Computed values

molybdenum gallium carbide (Mo2Ga2C) (space group #194) by PBEsol+DMFT => maximum long-time d-shell magnetic moment in the paramagnetic phase 0.093 Bohr magnetons, largest instantaneous d-shell magnetic moment 1.739 Bohr magnetons, quasiparticle mass renormalization 1.091
Co2Cu4Al intermetallic (space group #12) by PET-OMat-S (machine-learned potential) => lowest optical phonon frequency at Γ (imaginary shown as negative) 116.7 cm⁻¹
Ag4Au5Zn intermetallic (space group #10), [100] axis strained uniaxially by +1% by WC => DOS near EF (about ±0.2 eV) 0.270 states/eV per atom
Hf2Te (space group C2/m) by HSEsol => DOS near EF (about ±0.4 eV) 0.504 states/eV per atom